DFT results

With r²SCAN, intrinsic part, bands filled at 300 K, we obtain for NaPd4Tl6 (space group I-42m) (remark: two meshes differ by 20) a SHC for spin along the spin-current direction (r2SCAN) of 8 ħ/e S/cm.

Calculations on ScHf4TaGe4 (space group P4/m) with r²SCAN, intrinsic part, bands filled at 300 K (remark: without its moments) yield a SHC for spin along the spin-current direction (r2SCAN) of 147 ħ/e S/cm and a spin Hall conductivity σ<sub>SH</sub> from the r2SCAN meta-GGA of -616 ħ/e S/cm.

With r²SCAN, intrinsic part, bands filled at 300 K, we obtain for Ca2 Pd1 Pt2 (space group Immm) a SHC for spin along the spin-current direction (r2SCAN) of 1003 ħ/e S/cm and a spin Hall conductivity σ<sub>SH</sub> from the r2SCAN meta-GGA of 789 ħ/e S/cm.

Calculations on O3 S1 Sb3 (space group R-3) with r²SCAN, intrinsic part, bands filled at 300 K yield a SHC for spin along the spin-current direction (r2SCAN) of 105 ħ/e S/cm and a spin Hall conductivity σ<sub>SH</sub> from the r2SCAN meta-GGA of 21 ħ/e S/cm.

Calculations on Ca3Ir4Ge4 (space group I-43m) with r²SCAN, intrinsic part, bands filled at 300 K yield a SHC for spin along the spin-current direction (r2SCAN) of 0 ħ/e S/cm and a spin Hall conductivity σ<sub>SH</sub> from the r2SCAN meta-GGA of 773 ħ/e S/cm.

With r²SCAN, intrinsic part, bands filled at 300 K, we obtain for As2 In1 Te1 (space group P4/mmm) a SHC for spin along the spin-current direction (r2SCAN) of 41 ħ/e S/cm and a spin Hall conductivity σ<sub>SH</sub> from the r2SCAN meta-GGA of 70 ħ/e S/cm.

Calculations on hexagonal Pd<sub>2</sub>As with r²SCAN, intrinsic part, bands filled at 300 K yield a SHC for spin along the spin-current direction (r2SCAN) of 11 ħ/e S/cm and a spin Hall conductivity σ<sub>SH</sub> from the r2SCAN meta-GGA of 414 ħ/e S/cm.

Calculations on Y5SnTe4 (space group I4/m) with r²SCAN, intrinsic part, bands filled at 300 K yield a SHC for spin along the spin-current direction (r2SCAN) of 7 ħ/e S/cm and a spin Hall conductivity σ<sub>SH</sub> from the r2SCAN meta-GGA of -65 ħ/e S/cm.

Calculations on Hf1 Sb1 Sc1 (space group P4/nmm) with r²SCAN, intrinsic part, bands filled at 300 K yield a SHC for spin along the spin-current direction (r2SCAN) of 50 ħ/e S/cm and a spin Hall conductivity σ<sub>SH</sub> from the r2SCAN meta-GGA of -53 ħ/e S/cm.

With r²SCAN, intrinsic part, bands filled at 300 K, we obtain for Zr5N2 (space group C2/c) a SHC for spin along the spin-current direction (r2SCAN) of 55 ħ/e S/cm and a spin Hall conductivity σ<sub>SH</sub> from the r2SCAN meta-GGA of -69 ħ/e S/cm.

Calculations on Bi1 Sc1 Zr1 (space group I4/mmm) with r²SCAN, intrinsic part, bands filled at 300 K yield a SHC for spin along the spin-current direction (r2SCAN) of 69 ħ/e S/cm and a spin Hall conductivity σ<sub>SH</sub> from the r2SCAN meta-GGA of 21 ħ/e S/cm.

With r²SCAN, intrinsic part, bands filled at 300 K, we obtain for Ta4C3 (space group R3m) a SHC for spin along the spin-current direction (r2SCAN) of 240 ħ/e S/cm and a spin Hall conductivity σ<sub>SH</sub> from the r2SCAN meta-GGA of -329 ħ/e S/cm.

Calculations on Nb2Pd5Pt5 (space group C2/m) with r²SCAN, intrinsic part, bands filled at 300 K yield a SHC for spin along the spin-current direction (r2SCAN) of 293 ħ/e S/cm and a spin Hall conductivity σ<sub>SH</sub> from the r2SCAN meta-GGA of 296 ħ/e S/cm.

Calculations on Hf2 N2 Zr1 (space group R-3m) with r²SCAN, intrinsic part, bands filled at 300 K yield a SHC for spin along the spin-current direction (r2SCAN) of 141 ħ/e S/cm and a spin Hall conductivity σ<sub>SH</sub> from the r2SCAN meta-GGA of -511 ħ/e S/cm.

Calculations on ThSc2 (space group R-3m) with r²SCAN, intrinsic part, bands filled at 300 K yield a SHC for spin along the spin-current direction (r2SCAN) of 232 ħ/e S/cm and a spin Hall conductivity σ<sub>SH</sub> from the r2SCAN meta-GGA of 337 ħ/e S/cm.

Calculations on Cu2 S1 Si1 Te2 (space group Imm2) with r²SCAN, intrinsic part, bands filled at 300 K yield a SHC for spin along the spin-current direction (r2SCAN) of 73 ħ/e S/cm and a spin Hall conductivity σ<sub>SH</sub> from the r2SCAN meta-GGA of -53 ħ/e S/cm.